Simulation summary

- underdense amorphous InGaZnO4 of density 5.53 g/cm³, In atom (with a share of the trapped electrons; neighbours O at 2.11 and 2.26 Å; nearest metal Ga at 2.91 Å; 2.31 Å from the defect) at an O vacancy holding one H (charge -1; as H on metal; the missing O was bonded to 1 In, 1 Ga and 2 Zn; nearest metals Zn at 1.9 Å, Ga at 1.9 Å, In at 2.3 Å, Zn at 2.4 Å and Ga at 3.5 Å): LAK on r2SCAN geometries (remark: such values missed their lab check, which had only other elements; a learned potential made the glass; it may ionize in a larger cell; metals trap two of the electrons, and in HSE06 such forms are almost never as stable as charge +1; the sign means little, as η is near 1) C_Q (e²qQ/h) of ¹¹⁵In -427 MHz, EFG asymmetry parameter η 0.88